Compound & Symmetry & Theory & Result \\
\hline
BeSO4 & I-4, tetragonal & r2SCAN meta-GGA & density of states effective mass for electrons 0.59 m_0; conduction-band effective DOS at 300 K 1.2e+19 cm⁻³; CB1–CB2 separation 1.21 eV; effective hole mass 9.3 m_0; hole DOS mass mdh 21 m_0; VB effective density of states at 300 K 2.4e+21 cm⁻³ \\
C10H40Mn2N10S6Sn2 & P-1, triclinic & r²SCAN+rVV10 & density of states effective mass for electrons 6.7 m_0; conduction-band effective DOS at 300 K 4.3e+20 cm⁻³; gap to the next-higher conduction band in the same spin channel 0.04 eV; hole DOS mass mdh 22 m_0; VB effective density of states at 300 K 2.6e+21 cm⁻³; splitting between the top valence band and the next same-spin band 0.00 eV \\
AlAgBr3Cl & P1, triclinic & r²SCAN+rVV10 & density of states effective mass for electrons 0.38 m_0; conduction-band effective DOS at 300 K 5.8e+18 cm⁻³; CB1–CB2 separation 1.75 eV; effective hole mass 4.3 m_0; hole DOS mass mdh 5.5 m_0; VB effective density of states at 300 K 3.2e+20 cm⁻³ \\
Cd4KP3 & R-3m, rhombohedral & r2SCAN meta-GGA & density of states effective mass for electrons 0.10 m_0; conduction-band effective DOS at 300 K 8.2e+17 cm⁻³; CB1–CB2 separation 0.75 eV; effective hole mass 0.48 m_0; hole DOS mass mdh 0.96 m_0; VB effective density of states at 300 K 2.4e+19 cm⁻³ \\